Simulation summary

r2SCAN run on Fe5Ni2 [C2/m], (100) surface, 12.2 Å film (remark: doubtful: it includes the strain energy of another functional's geometry) finished: surface energy per unit area = 2.40 J/m²
revPBE run on Si2CGe [Pmn21], (100) facet, 10.1 Å film (remark: doubtful: it includes the strain energy of another functional's geometry) finished: surface energy per unit area = 0.79 J/m²
PET-OMAD-S (machine-learned potential) run on HgZn2S2Se [Imm2], (100) facet, 3.9 Å film finished: surface energy per unit area = 0.30 J/m²
PBEsol run on ScInN2 [P3m1], (11-20) surface, 3.5 Å film finished: surface energy per unit area = 1.41 J/m²